compound; system; functional; remark; base-10 logarithm of the equilibrium fractional coverage of the intact adsorbate at 250 °C, without reactions
amorphous SiO2 surface with an OH density of 4.1 nm⁻²; "tricarbonyl(trimethylenemethane)ruthenium adsorbed on a full inhibitor layer of (3-aminopropyl)triethoxysilane (bound by APTES + H* → SiC7H18NO2* + C2H6O; 1.4 per nm²), less one molecule per cell,, in-plane cell area 1.45 nm², pressure of the gas 10 Pa"; transition-state theory on rev-vdW-DF2//r2SCAN+rVV10; "not checked against measurements; one patch of a glass that a learned potential made; the slab has a lower form; with estimated vibrations"; -7.7